First-principles data

r2SCAN gives cubic Cs<sub>2</sub>RbZnF<sub>6</sub> (Fm-3m) a permittivity at 633 nm (ε1) of 2.2 and a permittivity at 633 nm (ε2) of 0.02.

r2SCAN gives monoclinic IrBiSb (P2<sub>1</sub>/c) an interband ε2 (3 eV) of 23 and an interband ε2 (5 eV) of 10.

r2SCAN+rVV10 gives orthorhombic GaPoI (Pnnm) a nearest neighbours (Ga–I) of 2.57 Å and a nearest neighbours (Ga–Po) of 2.73 Å.

r2SCAN predicts that tetragonal CuHg<sub>2</sub>BSe<sub>4</sub> (I-4) has a shear modulus of 24.6 GPa, a Young's modulus of 65.8 GPa, a Poisson ratio of 0.34, a density of 7.32 g/cm³, a hydrostatic bulk modulus of 66.4 GPa and a universal anisotropy index of 0.76.

r2SCAN+rVV10 predicts that rhombohedral WTe<sub>2</sub> (tungsten telluride) (R3m) has a volume of 25.9 Å³/atom.

r2SCAN predicts that tetragonal Ca<sub>3</sub>Ge<sub>2</sub> (P4/mbm) has a mean Bader charge (Ca) of 1.27 e and a mean Bader charge (Ge) of -1.82 e.

r2SCAN predicts that CaMg5 (Cmmm) has a mean Bader basin volume (Ca) of 16.7 Å³ and a mean Bader basin volume (Mg) of 27.1 Å³.

r2SCAN gives rhombohedral CuCdF<sub>6</sub> (R-3) a field gradient Vzz (Cu) of -8.06 ×10²¹ V/m², a field gradient's asymmetry (Cu) of 0.03, a quadrupole coupling size (Cu) of 42.9 MHz, a highest NQR line (Cu) of 21.4 MHz, a field gradient Vzz (Cd) of -4.57 ×10²¹ V/m² and a field gradient's asymmetry (Cd) of 0.26.